r2SCAN meta-GGA gives MoZnAl2 (space group I-4m2) a bulk modulus B of 152 GPa.
r2SCAN meta-GGA predicts that Mg4Ni3Cu (space group P4/mmm) has a CIELAB lightness of 79, an a* value of 2, a CIELAB yellow-blue coordinate b* of -1 and a CIE 1976 a,b chroma of 2.
r2SCAN meta-GGA gives ordered SrPt2Sb0.5As1.5 (space group P-4m2) a number of 4s electrons per arsenic atom in filled states of 1.7, a band center ε_4s − EF of occupied As states of -11.61 eV, a number of 4p electrons per arsenic atom in filled states of 3.7 and a band center ε_4p − EF of occupied As states of -4.23 eV.
r2SCAN meta-GGA gives LaNiPdZn (space group R3m) a spectral reflectance R(λ) at 450 nm of 54 %, a spectral reflectance R(λ) at 550 nm of 59 %, a spectral reflectance R(λ) at 633 nm of 60 % and a spectral reflectance R(λ) at 650 nm of 59 %.
r²SCAN+rVV10 gives BaSbSe2F (space group P-1) a ratio of bulk modulus to shear modulus of 1.83, a longitudinal speed of sound of 2.95 km/s, a vt of 1.66 km/s, a Debye-averaged speed of sound of 1.85 km/s, a characteristic Debye temperature Θ of 183 K and a minimum phonon thermal conductivity of 0.39 W/(m·K).
r2SCAN meta-GGA predicts that Sr3NF3 (space group Pm-3m) has a strontium electric field gradient (Vzz) of -17.0 ×10²¹ V/m², a ηQ(Sr) of 0.00, a magnitude of the Sr quadrupole coupling constant of 125 MHz, a maximum strontium nuclear quadrupole resonance (NQR) frequency of 20.9 MHz, a nitrogen electric field gradient (Vzz) of 0.00 ×10²¹ V/m² and a fluorine electric field gradient (Vzz) of -1.50 ×10²¹ V/m².
r2SCAN meta-GGA predicts that Ti3Ni4Ge2Si2 (space group Immm) has a number of 4p electrons per germanium atom in filled states of 3.2, a band center ε_4p − EF of occupied Ge states of -3.80 eV, a number of 3p electrons per silicon atom in filled states of 3.2 and a band center ε_3p − EF of occupied Si states of -4.34 eV.
r2SCAN meta-GGA gives FeRh2Pd (space group R-3m) an abs. cross section per particle volume (small sphere in water, 400–700 nm) of 11 μm²/μm³ and an abs. cross section per particle volume (small sphere in water, 700–1350 nm) of 2.4 μm²/μm³.